DFT results

Compound  Space group  System  Functional  Work function [eV]
GeNb(001) surface  #198  d_slab = 10.2 Å  LDA  4.35